Computed values

C6H6CdINO3 in P-1, No. 2 by r2SCAN+rVV10 → C45 0.2 GPa, C46 0.4 GPa, C56 1.9 GPa
heidornite (Na2Ca3B5O8(SO4)2(OH)2Cl) by r2SCAN meta-GGA → C44 30.1 GPa, C55 36.9 GPa, C66 58.5 GPa, C15 10.6 GPa, C25 -3.0 GPa, C35 2.9 GPa
AuIn8Sn2 in C2/m, No. 12 by r2SCAN meta-GGA → C44 8.3 GPa, C55 8.5 GPa, C66 8.9 GPa, C15 0.3 GPa, C25 -3.3 GPa, C35 1.2 GPa
LaNiAuAl5 in Imm2, No. 44 by r2SCAN meta-GGA → C11 180 GPa, C12 72.6 GPa, C13 49.2 GPa, C22 184 GPa, C23 66.0 GPa, C33 182 GPa